Computed values

| compound | symmetry | functional | result |
|---|---|---|---|
| HfCeN2 | P4/mmm, #123 | DFT (PBEsol) | cell volume per atom 13 Å³ per atom |
| Ru2WHf | Pmmm, #47 | SevenNet-l3i5 (machine-learned potential) | Voigt–Reuss–Hill shear modulus 21.15 GPa; isotropic Young's modulus in the Voigt–Reuss–Hill (VRH) scheme 61.37 GPa; Poisson's ratio from the Hill-averaged bulk and shear moduli 0.451; aggregate compressional wave velocity VP 4.050 km/s; isotropic aggregate VS 1.215 km/s; θD^el 162.4 K |